Ce2Al3Sn3 in Pmmm; r2SCAN; cell volume per atom 23.4 Å3/atom